crystal	case	theory	remark	segregation energy at the preferred site with respect to the substitutional position in bulk Si (negative = exothermic) [eV]
B substituting for Si at the Σ5 (310)[001] symmetric tilt grain boundary in diamond-cubic Si	charge 0, one solute atom per 0.94 nm²	HSE06	not checked against measurements; a carrier is delocalized, so it depends on the cell's size	-0.12